Simulation summary

Formula	Symmetry	Functional	Density of states at the Fermi energy [per eV per atom]
Mg3Pd2AuIn3	P-62m	r2SCAN	0.23
monoclinic Ga3Ti4Y2C3	C2/c	r2SCAN	0.35
hexagonal CuPd2	P63/mmc	r2SCAN	1.15
tetragonal AuNi2FeN	P4/mmm	r2SCAN	0.60
orthorhombic Zn4AuPdLa2	Amm2	r2SCAN	0.50
monoclinic Ga3Ca2Ge	Cm	r2SCAN	0.34
orthorhombic Fe2LaCaO6	Pmn21	r2SCAN+U	0.12
Ta4Fe2N	Fd-3m	r2SCAN	0.42